Calculated properties

GGA-PBEsol gives the band of the antisymmetric Si-C stretch of CH3 bonded to Si (mixed with the rock of CH3 bonded to Si; one mode per cell) at the reacting site after the step O-H* + SiMe3(NMe2) → O-SiMe3* + HNMe2 on α-quartz SiO2(10-10) with 7.6 vicinal silanols per nm² (1.3 nm² cell) (remark: such values missed their lab check in r2SCAN+rVV10; the product may have lower forms; less sure, as it couples to atoms that were held) a ν̃_harm of 674 cm⁻¹.